According to LDA, In substituting for Sb in Hf3Ti7Ga3Sb3 (space group P-62m) (1 in 6) (remark: doubtful: it includes the strain energy of another functional's geometry) has a substitution energy of 1.31 eV. According to PET-OMat-S+D3(BJ) (machine-learned potential), Zn_Ag (site 1 of 2) in Ag2BeSiSe4 (space group I-4, No. 82) (1/10 substitution) has a substitution energy of -0.15 eV. At the rVV10 level, N_S (site 1 of 4) in Bi5SbS4Te5 (space group P3m1, No. 156) (1/12 substitution) (remark: doubtful) shows a substitution energy of 2.92 eV. According to LDA, As substituting for Sn in Ti5Sn3 (space group P63/mcm) (1 in 12) (remark: doubtful: it includes the strain energy of another functional's geometry) has a substitution energy of -1.47 eV.